DFT results

TiPd9Al2 (#123), neutral antisite Pd on the Al sublattice, vs. pure elements, 48 atoms/cell by GGA-PBEsol → E_form 2.77 eV
In2Ga5AlP8 (#156), neutral vacant P site (site 6 of 8), vs. pure elements, 48 atoms/cell by r²SCAN → E_form 3.54 eV
CdHgSSe (#31), neutral antisite Hg on the Cd sublattice, vs. pure elements, 32 atoms/cell by PET-OMAD-S+D3(BJ) (machine-learned potential) → E_form 0.75 eV
CaAl2Si2 (#194), neutral vacant Si site, vs. pure elements, 30 atoms/cell by r²SCAN → E_form 1.85 eV
Sc4IrPt2Zn (#166), neutral antisite Sc on the Pt sublattice, vs. pure elements, 32 atoms/cell by SevenNet-l3i5 (machine-learned potential) → E_form 2.74 eV
Mg2Cd3HgS6 (#8), neutral antisite Hg on the Mg sublattice (site 2 of 2), vs. pure elements, 36 atoms/cell by GGA-PBEsol → E_form 2.47 eV
YScRhPt (#99), neutral vacant Pt site, vs. pure elements, 32 atoms/cell by BEEF-vdW (remark: doubtful: it includes the strain energy of another functional's geometry) → E_form 2.24 eV
Mo4S2Se5Te (P3m1), neutral S-on-Se antisite (site 2 of 5), 36-atom cell, from the pure elements by MACE-MPA-0 (machine-learned potential) (remark: doubtful: it includes the strain energy of another functional's geometry) → E_form -0.31 eV
IrCo6Ni5 (#65), neutral antisite Ni on the Co sublattice (next to 4 Co, 2 Ir and 6 Ni), vs. pure elements, 36 atoms/cell by MACE-MPA-0 (machine-learned potential) → E_form -0.07 eV
La6RhZn2 (#189), neutral Zn self-interstitial, vs. pure elements, 27 atoms/cell by r2SCAN+SOC → E_form -0.62 eV
La8Ge5Sn (#82), neutral antisite Sn on the Ge sublattice (site 1 of 2), vs. pure elements, 28 atoms/cell by HSE (remark: doubtful: it includes the strain energy of another functional's geometry) → E_form 0.20 eV
RhCo3Al4 (#123), neutral vacant Co site (site 1 of 2), vs. pure elements, 32 atoms/cell by PET-OMat-S (machine-learned potential) → E_form 1.40 eV